Simulation summary

| Crystal | Space group | System | Theory | Remark | Work function [eV] |
|---|---|---|---|---|---|
| La2Au2Ga | P4/mbm | (100) surface, 7.9 Å film | r2SCAN+SOC | - | 3.17 |
| Y<sub>3</sub>PdAg<sub>2</sub> | P4/mmm | (110)-oriented surface, 10.0 Å thick | r2SCAN+SOC | - | 3.27 |
| LaCoN3 | C2/m | (010) surface, 6.0 Å film | BLYP | - | 2.30 |
| In<sub>2</sub>Te | Cmcm | (100)-oriented surface, 6.5 Å thick | r2SCAN | - | 4.25 |
| CoSn<sub>2</sub> | I4/mcm | (100)-oriented surface, 6.3 Å thick | r2SCAN | - | 4.25 |
| Fe<sub>2</sub>Zr<sub>2</sub>CSi<sub>2</sub> | C2/m | (100)-oriented surface, 11.9 Å thick | PBEsol | - | 4.12 |
| FeCo<sub>4</sub>Al<sub>3</sub> | P4/mmm | (110)-oriented surface, 8.0 Å thick | r2SCAN | doubtful | 4.88 |
| Y<sub>3</sub>Zn<sub>2</sub>Ga | P4/mmm | (110)-oriented surface, 7.5 Å thick | PBEsol | - | 3.67 |
| Pd<sub>2</sub>NiF<sub>8</sub> | C2/m | (100)-oriented surface, 13.4 Å thick | SOGGA | not the ground state; doubtful: the run may have ended in a false, metastable or unconverged electronic or spin state | 6.72 |
| TaW5Mo6 | Immm | (001) surface, 20.1 Å film | HSE06 | - | 4.72 |
| V<sub>4</sub>W<sub>3</sub>Cr | P4/mmm | (110)-oriented surface, 6.4 Å thick | PBEsol | - | 4.89 |
| CuZrP2 | P4/nmm | (100) surface, 7.1 Å film | BLYP | - | 4.05 |
| Mg3Y3PdCu2 | P-62m | (10-10) surface, 12.8 Å film | PBEsol | - | 3.20 |
| Ti<sub>2</sub>IrSi<sub>2</sub> | P4/mbm | (100)-oriented surface, 6.1 Å thick | HISS | - | 4.36 |
| InSn<sub>2</sub>Te<sub>3</sub> | P-3m1 | (11-20)-oriented surface, 4.4 Å thick | HSE06 | - | 4.12 |
| WCo<sub>2</sub>Pt | I-4m2 | (100)-oriented surface, 7.3 Å thick | HSE06 | - | 4.75 |
| Co5Ni | P-62m | (10-10) surface, 14.8 Å film | HSE06 | doubtful: the run may have ended in a false, metastable or unconverged electronic or spin state | 4.18 |
| ZrGaSe | P4/nmm | (100)-oriented surface, 9.1 Å thick | PBEsol | - | 4.26 |
| La<sub>5</sub>Ag<sub>4</sub>Sn | P4/mmm | (110)-oriented surface, 10.5 Å thick | PBEsol | - | 2.99 |
| Sc<sub>2</sub>PdSi<sub>2</sub> | - | (100)-cut slab, thickness t ≈ 13 Å (ordered-cell indices), Zr substitution at the outermost Sc sites | r2SCAN | - | 3.74 |
| Ba4Zn2In | R-3m | (10-11) surface, 14.6 Å film | vdW-DF | - | 0.73 |
| FePt | C2/m | (100)-oriented surface, 17.3 Å thick | rev-vdW-DF2 | - | 5.32 |
| WPt5 | Cmmm | (010) surface, 17.6 Å film | HSE06 | - | 4.94 |
| Mg3Ga | Pm-3m | (311) surface, 11.7 Å film | v2-sregTM | - | 3.70 |
| MnRh<sub>3</sub>Pt | P2<sub>1</sub>/m | (010)-oriented surface, 7.6 Å thick | r2SCAN | not the ground state; doubtful | 4.85 |
| LaRhGe | C2/m | (001)-oriented surface, 10.4 Å thick | r2SCAN | - | 2.51 |
| FePtCu | Imm2 | (010)-oriented surface, 9.1 Å thick | r2SCAN | - | 4.58 |
| Hf<sub>3</sub>VSe<sub>6</sub>Te<sub>2</sub> | Pm | ultrathin sheet, layer count 1 | rVV10 | - | 5.46 |
| BaMgAuGa<sub>2</sub> | Imm2 | (100)-oriented surface, 4.5 Å thick | PBEsol | - | 2.66 |
| NaReF<sub>6</sub> | Fm-3m | (001)-oriented surface, 8.4 Å thick | r2SCAN+D3(BJ)-ATM | - | 6.29 |
| Ti<sub>4</sub>MnIr | - | (110)-cut slab, roughly 8 Å in thickness, outermost Ir sites occupied by Pt | r2SCAN | - | 4.31 |
| Ba<sub>2</sub>SnGe | Amm2 | (010)-oriented surface, 10.3 Å thick | PBEsol | - | 2.72 |